Simulation summary

Compound & Symmetry & System & Method & Remark & Result \\
\hline
RbCaReO$_{5}$ & Cmcm & - & r²SCAN & - & E$_{form}$ -2.33 eV/atom \\
La3Cu4Sn4 & Immm & - & r²SCAN & - & volume per atom 22.9 Å³ per atom \\
CuAg$_{5}$ & P$\bar{6}$2m & (11$\bar{2}$1) surface plane & the study of adsorption in HSE06+D4 (starting from r²SCAN's structures) & on one of two sides that nearly tie & HSE06+D4 adsorption energy of hydrogen -0.08 eV; hydrogen adsorption energy minus CO adsorption energy from HSE06 with the D4 dispersion correction 0.78 eV \\
Cd4Ta2O9 & P-3c1 & (01-12) surface & r²SCAN & - & surface energy 0.78 J m⁻² \\
Sc$_{3}$Sb$_{5}$O$_{12}$ & I$\bar{4}$3m & - & r²SCAN & - & E$_{form}$ -2.31 eV/atom \\
Sr$_{2}$Pt(OH)$_{2}$S$_{2}$ & C2/m & - & HSE06 & - & net magnetization 0.00 μB per atom \\
CsBa$_{4}$CuTa$_{2}$Nb$_{4}$O$_{20}$ & Pm & - & r²SCAN & - & mass per unit volume 6.01 g/cm^3; E$_{compound}$ − E$_{competing}$ phases 38 meV/atom; atomisation energy per atom 6.46 eV/atom \\
Hf$_{3}$Zr$_{3}$O$_{10}$Se$_{2}$ & P2$_{1}$/c & - & r²SCAN+rVV10 & - & volume per atom 12.6 Å³ per atom \\